DFT results

When PtGe2 (Pnnm) (+3.6% uniaxial strain along [001]) is calculated with DFT (r2SCAN), the d_max from Ge to its first coordination shell is 2.536 angstrom and the average lateral strain is -0.937 %.
We ran DFT (r2SCAN) on ordered Si0.5Ge0.125Sn0.375 (Pmm2) (at 2 GPa) and found that its d_max from Ge to its first coordination shell is 2.582 angstrom and its volume change is -2.753 %.
We ran r2SCAN+rVV10 on GaGeTe (C2/m) (+2.25% uniaxial strain along [100]) and found that its d_max from Ge to its first coordination shell is 2.500 angstrom and its average lateral strain is -0.473 %.
When Ti8PbGe3 (Imm2) is calculated with DFT (r2SCAN), the d_max from Ge to its first coordination shell is 2.995 angstrom.
We ran r2SCAN+D3(BJ) on GeTe2 (P21/c) (at 6 GPa) and found that its d_max from Ge to its first coordination shell is 2.608 angstrom and its volume change is -19.44 %.
We ran DFT (r2SCAN) on V5Ge (Cmmm) (at 10 GPa) and found that its d_max from Ge to its first coordination shell is 3.087 angstrom and its volume change is -4.574 %.
We ran hybrid DFT (HSE06) on triclinic CaGe2O5 (+1% biaxial strain in the (100) plane) and found that its d_max from Ge to its first coordination shell is 1.944 angstrom and its strain along the (100) plane normal is -0.561 %.
When GeSiO4 (Cmmm) (-2% biaxial strain in the (001) plane) is calculated with DFT (r2SCAN), the d_max from Ge to its first coordination shell is 1.871 angstrom and the strain along the (001) plane normal is 1.211 %.
We ran DFT (r2SCAN) on ordered Si0.5Ge0.25Sn0.25 (Fmm2) (+0.5% uniaxial strain along [001]) and found that its d_max from Ge to its first coordination shell is 2.595 angstrom and its average lateral strain is -0.140 %.
When ordered Si0.5Ge0.5 (Fmmm) (at 1 GPa) is calculated with DFT (r2SCAN), the d_max from Ge to its first coordination shell is 2.417 angstrom and the volume change is -1.247 %.
We ran hybrid DFT (HSE06) on Ag2GeS3 (Cc) (+1% biaxial strain in the (010) plane) and found that its d_max from Ge to its first coordination shell is 2.346 angstrom and its strain along the (010) plane normal is -0.765 %.
We ran DFT (r2SCAN) on Si6CSn2Ge3 (C2) (+1.6% biaxial strain in the (001) plane) and found that its d_max from Ge to its first coordination shell is 2.530 angstrom and its strain along the (001) plane normal is -0.896 %.
When ZrSi2CGe2 (Imm2) (+1.5% biaxial strain in the (100) plane) is calculated with DFT (r2SCAN), the d_max from Ge to its first coordination shell is 2.499 angstrom and the strain along the (100) plane normal is -0.816 %.
We ran r2SCAN+rVV10 on ordered GeS1.5Se0.5 (Pm) (-2% biaxial strain in the (100) plane) and found that its d_max from Ge to its first coordination shell is 2.498 angstrom and its strain along the (100) plane normal is 1.250 %.
When BaGeAs2O8 (C2/m) is calculated with DFT (r2SCAN), the d_max from Ge to its first coordination shell is 1.899 angstrom.
When Sn5GeSi4C2 (Cm) (-1% biaxial strain in the (001) plane) is calculated with DFT (r2SCAN), the d_max from Ge to its first coordination shell is 2.137 angstrom and the strain along the (001) plane normal is 0.431 %.
We ran DFT (r2SCAN) on Pd3Cu2Ge (Cmmm) (-1% uniaxial strain along [010]) and found that its d_max from Ge to its first coordination shell is 2.863 angstrom and its average lateral strain is 0.402 %.